DFT results

Compound & Case & Method & Result \\
\hline
monoclinic tungsten diphosphide & Sn at the P position (8-fold site), 1 in every 24 substituted & WC & average DOS within approximately ±0.4 eV of the Fermi level 0.338 states/eV per atom \\
Ni3Ti-type TiPt$_{3}$ & Co at the Pt position (site 2 of 2), 1 in every 24 substituted & DFT (PBEsol) & average DOS within approximately ±0.4 eV of the Fermi level 0.534 states/eV per atom; spin polarisation near the Fermi level -8.57 %; M$_{tot}$ per cell 0.788 Bohr magnetons; largest on-site spin moment 0.936 Bohr magnetons \\